DFT results

rev-vdW-DF2 run on Zr4I8BrCl3 (Cm, No. 8) finished: density of states within about 0.4 eV of the Fermi energy = 0.602 states/eV per atom, mixing enthalpy with respect to Amm2 ZrI2Cl and Amm2 ZrI2Br = 0.147 meV atom⁻¹
HSE06 run on Rh2Ni3, thin (0001)-oriented layer, ~10 Å thick ({111} of the parent cubic lattice), outermost Ni replaced by Cu finished: net spin moment = 0.33 Bohr magnetons per atom